Computed values

According to r2SCAN meta-GGA, Sc3Cd3As3SeS2 (Cm, No. 8) has a theoretical bandgap energy of 1.87 eV.

According to DFT-LDA, intermetallic TaAuAl (P-62m, No. 189) has a theoretical bandgap energy of 0.00 eV.

According to HSE06 hybrid DFT, trigonal AgC2N3 (P3121, No. 152) (+1% uniaxial deformation along [1-100]) has a theoretical bandgap energy of 4.54 eV.

According to HISS, TiP2O6F2 (P-3m1, No. 164) has a theoretical bandgap energy of 4.97 eV.

At the DFT-LDA level, intermetallic CuInSn (P63mc, No. 186) shows a theoretical bandgap energy of 0.00 eV.

In the lab, GaAs0.5Sb0.5 (alloy, F-43m) shows a band gap of 0.81 eV. At the GGA-PBEsol level, chalcopyrite GaAs0.5Sb0.5 shows a theoretical bandgap energy of 0.15 eV.

At the HSE06 hybrid DFT level, ordered GeZr0.5Ti0.5O4 (Cmm2, No. 35) (lattice fixed to that of Hf2ZrTiO8) shows a theoretical bandgap energy of 3.26 eV.

According to HSE06 hybrid DFT, CaLaCu2As2 (P-3m1) (on the lattice of CaLaPd2As2) has a theoretical bandgap energy of 0.00 eV.